Simulation summary

formula, functional, result
AuMg (B2) at Mg richness 0.95, "Our DFT code (PBE, five facets)", A_{100}/A_total 15.3 %; work-function variation 337 meV; average surface stress f 1.20 N/m
AuIn2 (C1) at In richness 0.2, "Our DFT code (PBE, five facets)", A_{100}/A_total 0.000 %; average WF 4.10 eV; work-function variation 127 meV; average surface stress f 0.820 N/m
YZn (B2) evaluated at 0.6 on the Zn-richness scale, VASP (PBEsol), A_{100}/A_total 22.3 %; average WF 3.38 eV; average surface stress f 0.723 N/m
ZrN (B1) evaluated at 0.4 on the N-richness scale, VASP (PBEsol), A_{100}/A_total 100 %; average WF 2.43 eV; work-function variation 0 meV; average surface stress f 4.35 N/m
ScIr (B2) evaluated at 0.7 on the Ir-richness scale, VASP (PBEsol), A_{100}/A_total 18.8 %; average WF 3.16 eV; average surface stress f 1.86 N/m
ScRh (B2) evaluated at 0.03 on the Rh-richness scale, "Our DFT code (PBE, five facets)", A_{100}/A_total 38.4 %; average WF 3.17 eV; average surface stress f 1.14 N/m
PtAl2 (C1) at Al richness 0.35, PBE surface energies in the Wulff construction, A_{100}/A_total 0.906 %; area fraction of the dominant facets 66.3 %
RhAl (B2) evaluated at 1 on the Al-richness scale, "Quantum ESPRESSO (PBE, unrelaxed)", A_{100}/A_total 24.6 %; average WF 4.48 eV